Computed values

gas-phase adduct of WO(NH2)3Cl with NH3 preceding protonolysis to WO(NH2)4 and HCl, singlet by r²SCAN-D4//ωB97X-D3(BJ) (remark: not checked against measurements) -> ΔH(298 K) relative to separated reactants -38.2 kJ/mol
amorphous InGaZnO4 quenched at 3 K/ps, Ga atom (bonded to 4 O at 1.83 to 1.89 Å), defect-free, quenched sample 6 by r2SCAN (remark: such values missed their lab check; a learned potential made the glass) -> ⁷¹Ga quadrupole coupling constant (C_Q) 12.6 MHz, electric field gradient asymmetry parameter 0.39
beta-gallia (space group C2/m, no. 12), Fe_Ga-S_O, charge +2, spin 5/2, on the O site with 3 Ga at a mean 1.91 Å and the Ga site with 6 O at a mean 2.00 Å, about C1 symmetry, nucleus: O with 3 Ga at 1.88 to 2.13 Å and 1 Fe at 2.02 Å, 2.02 Å from the atom with the most spin by PBEsol on HSE06 geometries -> ¹⁷O isotropic hyperfine coupling constant -10.9 MHz, ¹⁷O dipolar hyperfine coupling T (A∥ = a_iso + 2T) -3.09 MHz, ¹⁷O CQ -2.72 MHz, Voronoi spin population of the atom 0.115 electrons
CdI2-type hafnium disulphide, Cu_Hf by r²SCAN+rVV10 with HSE06 band edges (remark: a charge may not be stable; this method missed its lab check) -> highest thermodynamically stable charge state 1 e
HfO2(-111) (monoclinic, hydroxylated, 2.3 terminal OH nm⁻² + 2.3 bridging OH nm⁻²), N atom (in C9H17HfN2O3; bonded to 2 C and Hf, and to Hf of the surface; one of 2 alike) of the adsorbed product of the step O-Hf(C5H5)(NMe2)2* + O3 → O-Hf(C5H5)(NMe2)(NMeCH2-OOOH)* (earlier: HfCp(NMe2)3 binds at O-H and loses NMe2 as HNMe2), coverage 0.76 per nm² by r²SCAN ΔSCF on r²SCAN+rVV10 geometries (remark: not checked against measurements; the product may have lower forms) -> core-level N 1s binding-energy shift relative to N bonded to 2 C and Hf in gaseous HfCp(NMe2)3, a mean over 3 such atoms 0.31 eV, initial-state contribution to the N 1s core-level binding-energy shift relative to N bonded to 2 C and Hf in gaseous HfCp(NMe2)3, averaged over 3 such atoms 1.38 eV, screening contribution to the N 1s binding-energy shift relative to N bonded to 2 C and Hf in cyclopentadienyltris(dimethylamido)hafnium vapour, averaged over 3 such atoms -1.07 eV
bare (110)-oriented molybdenum surface, ordered monolayer of the carboxylic acid C8H8O2 (R-COOH → RCOO* + ½ H2, R = benzyl), 3.58 molecules per nm², 1 per cell by rev-vdW-DF2 (remark: a carboxylate has bent over, and binds through its carbon too) -> average number of bonds between adsorbate and surface, Nb 8 per molecule, average O(molecule)–Mo(surface) bond distance 2.21 Å, average C(molecule)–Mo(surface) bond distance 2.50 Å
amorphous InGaO_x (In/Ga = 1/2), Ga atom (bonded to 4 O; 3.23 Å from the defect) at interstitial H (charge -1; as a hydroxyl; nearest metals Ga at 2.4 Å, Ga at 2.5 Å, Ga at 2.8 Å, In at 2.9 Å and In at 3.2 Å) by LAK on r²SCAN geometries (remark: such values missed their lab check; a learned potential made the glass; metals trap two of the electrons, and in HSE06 such forms are almost never as stable as charge +1; includes a lasting rearrangement of the glass) -> ⁷¹Ga quadrupole coupling constant (C_Q) -13.6 MHz
amorphous GaZnO_x (Ga/Zn = 1/2), O atom (neighbours Zn at 1.82 Å (which has 3 O), Ga at 1.87 Å (4 O), Zn at 1.97 Å (4 O); 3.85 Å from the defect) at an O vacancy with one H 2.1 Å away (charge +1; as H on metal; the missing O was bonded to 3 Ga; the metals nearest to the vacant site are Ga at 1.9 Å, Ga at 2.2 Å, Ga at 2.4 Å, Zn at 2.6 Å and Zn at 2.7 Å) by LAK on r²SCAN geometries (remark: such values missed their lab check; a learned potential made the glass) -> electric quadrupole coupling constant C_Q of the O-17 nucleus 4.24 MHz, electric field gradient asymmetry parameter 0.18
a 6-atom Pt cluster on bare rutile TiO2(110), lowest form found, unreacted with the surface by PBEsol (remark: the same calculation in r2SCAN+rVV10 missed its lab check; depends on the slab's thickness) -> cluster binding energy per atom vs. separated adatoms on the surface (positive = bound) 1.90 eV, detachment energy of one atom to an isolated adatom 2.32 eV, energy per metal atom referenced to the bulk phase of the metal 1.81 eV, fragmentation energy, N → 4 + 2 atoms, both fragments adsorbed 3.05 eV, fragmentation energy, N → 3 + 3 atoms, both fragments adsorbed 2.70 eV
Rh/o-Hf0.5Zr0.5O2/Rh stack in short circuit ((001)-oriented Pca2_1 film, (110)-oriented metal), 8 cation planes thick, ordered alloy, fcc Rh strained to fit the film, abrupt single-domain model, polarization counted from cubic fluorite by PBEsol with a finer k-mesh on r²SCAN+rVV10 geometries (remark: the same calculation in HSE06 missed its lab check) -> EF − EV at the interface that the polarisation points towards 1.69 eV
aqueous cleavage of the Si-Si bond of Si(OH)3-SiH2CH3 (a cluster model of carbon-doped silicon) by HF, 3 further explicit waters, etchant at 1 mol/L, associative path by ωB97M-V/SMD//B3LYP-D4 (remark: this method missed its lab check) -> electronic energy of the reactant complex relative to the isolated reactants -30.6 kJ/mol, electronic energy of the first transition state (Si-F bond formation) relative to the separated reactants -6.0 kJ/mol, ΔEel(separated reactants → intermediate adduct) -20.4 kJ/mol, relative electronic energy of TS2 (Si-Si breaking and 3 H transfers) vs. separated reactants 48.2 kJ/mol, product complex (PC) electronic energy relative to infinitely separated reactants -167.5 kJ/mol
a-InGaZnO (In:Ga:Zn = 2:3:1), O atom (of a hydroxyl; neighbours Ga at 1.88 Å (which has 4 O), Ga at 1.95 Å (5 O); H at 1.011 Å; 1.01 Å from the defect) at interstitial H (charge +1; as a hydroxyl; nearest metals Ga at 2.3 Å, Ga at 2.5 Å, Ga at 2.5 Å, Ga at 2.9 Å and Zn at 3.0 Å) by HSE06 ΔSCF on r²SCAN geometries (remark: a learned potential made the glass; includes a lasting rearrangement of the glass; without the cell's charged background, about 0.2 eV higher per unit of positive charge) -> O 1s XPS binding energy shift vs. the mean over O atoms in the defect-free film 1.14 eV